Simulation summary

PET-OMat-S (machine-learned potential) gives HfZrRe4 [F-43m] a longitudinal acoustic velocity (polycrystalline average) of 4.253 km s⁻¹, a transverse elastic wave velocity in the polycrystal of 1.504 km s⁻¹ and a θ_D^el of 195.9 K.
PET-OMAD-S (machine-learned potential) predicts that Cd1 Hg1 S3 Zn1 [No. 44] has a lowest Γ-point phonon frequency excluding acoustic modes (imaginary reported as negative) of 31.33 cm-1, a mean κ_lat (T = 300 K) of 2.259 W/(m·K) and a lattice thermal conductivity (κ_xx + κ_yy + κ_zz)/3 at 300 K with one isotope per element of 2.306 W/(m·K).
PET-OMat-S (machine-learned potential) gives Ag1 As2 In3 Te2 [No. 115] a formation energy of -0.26 eV per atom.
DFT (LDA) gives Sn1 Te2 Zn1 [No. 160] (1 GPa) a lowest Γ-point phonon frequency excluding acoustic modes (imaginary reported as negative) of 35.37 cm-1.
DFT (r2SCAN) predicts that Hf3ZrIn2C2 [P3m1] has a unit cell dimension a of 3.326 Å, a c lattice constant of 14.86 Å, a ρ of 10.27 g/cm3 and an average nearest-neighbor distance of 2.489 Å.
hybrid DFT (HSE06) gives Au7 V1 [No. 225] a compression modulus of 137 GPa.
optB88-vdW gives Ba1 Bi1 Cs1 [No. 129] a mean atomic volume of 56.2 Å³ per atom.
HISS predicts that As2 Ta1 [No. 129] has a computed band gap of 0.00 eV.
hybrid DFT (HSE06) predicts that Sc8Si5C [I-4] has a computed band gap of 0.00 eV.
DFT (LDA) gives Cs1 Ga1 Se2 [No. 15] (1.5 GPa) a mean atomic volume of 28.8 Å³ per atom.
HSE12s predicts that rock salt InP has a computed band gap of 0.00 eV. Experiment gives InP (phase not stated) a band gap of 1.34 eV (direct, optical).
M06-SX gives rock salt ScS a DOS within ~0.2 eV of E_F of 0.379 states/eV per atom and a Fermi velocity averaged over the Fermi surface of 10.55 10⁵ m/s.
DFT (r2SCAN) predicts that Ag1 Mo1 Pt2 [No. 123] has a lowest Γ-point phonon frequency excluding acoustic modes (imaginary reported as negative) of 86.06 cm-1.
DFT (r2SCAN) predicts that CuAgGa2Br8 [C2] has a lowest Γ-point phonon frequency excluding acoustic modes (imaginary reported as negative) of 26.77 cm-1, a mean clamped-ion dielectric constant of 3.422 and a n_∞ (orientational average) of 1.850.
WC predicts that Ga1 Os1 [No. 221] (remark: without LO-TO splitting) has a top zone-centre optical mode of 207 cm-1.
PET-OMat-S (machine-learned potential) gives Ga1 Ge2 La1 Ti1 [No. 119] a lowest Γ-point phonon frequency excluding acoustic modes (imaginary reported as negative) of 90.62 cm-1.
DFT (r2SCAN) gives ScAlWO6 [P-31c] a mean atomic volume of 10.7 Å³ per atom.
optB86b-vdW gives As4 B5 N1 [No. 44] a direction-averaged hole mass m_h (harmonic mean) of 0.242 m_0.
DFT-PBEsol predicts that BaZnO2 [Cmcm] (remark: without LO-TO splitting) has a top zone-centre optical mode of 633 cm-1.
PET-MAD-S 1.6 (machine-learned potential) predicts that C1 Nb1 W1 [No. 164] has a formation energy of -0.33 eV per atom.
rev-vdW-DF2 gives Cd3 Sc4 Sn4 Zn1 [No. 44] a DOS within ~0.4 eV of E_F of 0.474 states/eV per atom.
r2SCAN+SOC gives Al3 As1 Ga1 N2 P1 [No. 8] (remark: doubtful: it includes the strain energy of another functional's geometry) an enthalpy of mixing ΔH_mix from the Cmm2 end members Al₃GaN₂As₂ and Al₃GaN₂P₂ of 4.163 meV per atom.
DFT (r2SCAN) predicts that Al7 P5 Sb2 [No. 160] has a formation energy of -0.54 eV per atom.
SevenNet-l3i5 (machine-learned potential) predicts that Al2 Mo1 Pt3 [No. 123] (remark: without LO-TO splitting) has a top zone-centre optical mode of 305 cm-1.
HSE12s predicts that C1 Ge1 Si1 [No. 156] has a computed band gap of 0.00 eV.
WC predicts that Lu2SbTe [P4/mmm] has a mean atomic volume of 26.8 Å³ per atom.
DFT-PBEsol gives In1 N2 Sc1 [No. 122] an ε_s of 12.3.
DFT-PBEsol gives Se1 Te2 Zn3 [No. 71] a compression modulus of 68 GPa.
DFT (r2SCAN) gives Ge1 Na1 Sb1 [No. 160] a mean atomic volume of 27.7 Å³ per atom.
hybrid DFT (HSE06) predicts that C2 Ti3 [No. 166] has a computed band gap of 0.00 eV.
SG4 gives In1 Mg9 Si2 [No. 123] a formation energy of -0.05 eV per atom.
DFT-PBEsol predicts that cubic CaZrF₆ [No. 225] (ε_biax = +2.4% in the (001) plane, all other strains zero) has a strain energy per atom of 10.24 meV per atom and a half-trace of the in-plane stress tensor (compression negative) of 3.251 GPa.